gaseous Mo((CH3)3CNH)Cl3
functional: r2SCAN-D4//ωB97X-D3(BJ)
remark: the singlet is spin-contaminated, so the true gap may be twice this
E(singlet) − E(triplet): 35.5 kJ mol⁻¹

decomposition of surface-bound CF₂O to surface-bound CF₂ and oxygen adatom on W(110)
functional: rev-vdW-DF2
remark: this method missed its lab check
activation energy from the adsorbed reactant: 0.03 eV
ETS relative to the gas-phase reactant: -1.28 eV

Ge–H bond scission by HF(aq) in the Ge(GeH₃)₂(SiH₃)–H cluster model of SiGe, 3 further explicit waters, etchant at 1 mol/L, direct path with no adduct
functional: ωB97M-V/C-PCM//B3LYP-D4
remark: this method missed its lab check; ωB97M-V's barriers for Ge and SiGe are far above those from measured etch rates
Gibbs free energy of activation ΔG‡ at 25 °C for the greatest climb from the reactants or any previously reached minimum: 172.6 kJ mol⁻¹
log10 of the Eyring rate constant per bond (s⁻¹) at 25 °C and 1 M etchant: -17.4

polar orthorhombic (space group No. 29) Hf₀.₅Zr₀.₅O₂ co-substituted with Al (6.25% of cation sites) and Y (6.25% of cation sites) plus compensating O-site vacancies (3.12% of O sites), stress-free, one quasi-random Hf14Zr14Al2Y2O62 cell, single domain, axis 1 the long one and 3 along the polarization as counted from fluorite
functional: HSE06
remark: not checked against measurements; uncertain, as one strain is very soft
d33: -3.7 pm/V
d31: 2.9 pm/V
d32: -5.3 pm/V
d15: -4.0 pm/V
d24: 26.7 pm/V